Formula; Space group; Functional; Remark; Result
MnCo2Ni; P4/mmm; PBEsol; -; net magnetic moment μ 0.90 μB per atom
nickel germanide NiGe; C2/m, No. 12; LDA; doubtful: it includes the strain energy of another functional's geometry; energy relative to the P213 phase -21.16 meV/atom